hydroxylated cubic bixbyite In2O3(111) (initial bridging OH density 3.4 nm⁻²) at an adsorbed HF coverage of 2.3 nm⁻², 1.78 nm² cell by r²SCAN+rVV10 (remark: a rebuilt layer, which a real surface needn't reach; from a provisional projection) => mean F-In ICOHP for added F bonded to 1 In -4.50 eV, ICOBI-derived mean bond order of F–In bonds formed by added F having 1 In in the first coordination shell 0.44